First-principles data

formula & system & functional & remark & mean O K-edge XAS centroid shift over 33 sites, relative to the same atom in the defect-free structure [eV] & O K-edge XANES centroid shift vs. the same atom without the defect (min of 33 sites) [eV] & highest value over 33 sites of the oxygen K-edge X-ray absorption centroid shift, referenced to the same atom without the defect [eV] & variability (1 SD) of the shift in the intensity-weighted mean energy of the O K-edge absorption across 33 sites [eV] & per-atom defect-induced shift of the O K-edge centroid, averaged over the 4 O sites coordinated by 3 Ga [eV] & average shift in the center of gravity of the O K-edge absorption relative to the same atom without the defect (9 sites with 2 In and 1 Ga nearest neighbors) [eV] \\
\hline
amorphous ternary oxide containing indium and gallium in a mole ratio of 1 to 2 & O atom (of those within 4 Å) whose 1s level changes most at an O vacancy (charge 0) & LAK with a full core hole on r2SCAN geometries & such values missed their lab check; a learned potential made the glass; some sites may ionize in a larger cell; some sites include a lasting rearrangement of the glass & -0.05 & -0.53 & 0.44 & 0.24 & -0.05 & 0.08 \\